Simulation summary

* Mg3PtPd in Cmcm: PET-MAD-S 1.6 (machine-learned potential) G_VRH 20.82 GPa, Young's modulus E in the Hill approximation 57.49 GPa, Poisson's ratio from the Hill-averaged bulk and shear moduli 0.381, longitudinal acoustic velocity (polycrystalline average) 3.802 km s⁻¹, polycrystalline transverse sound velocity 1.670 km s⁻¹, θ_D from elastic constants 219.8 K
* Sc6Pt4AlGa in C2/m: MACE-MPA-0 (machine-learned potential) G_VRH 39.46 GPa, Young's modulus E in the Hill approximation 105.7 GPa, largest normal-mode wavenumber at the simulation cell's Brillouin-zone center 341.1 cm⁻¹, ΔH_mix relative to Sc3Pt2Al (Immm) and Sc3Pt2Ga (Immm) 1.841 meV/atom, Poisson's ratio from the Hill-averaged bulk and shear moduli 0.339, longitudinal acoustic velocity (polycrystalline average) 4.418 km s⁻¹